First-principles data

gaseous GaH2F⁺, doublet, rearranged, cation of: fluorodihydridogallium by ωB97X-D3(BJ) → shortest Ga-H distance 1.608 Å, Ga-F distance 2.226 Å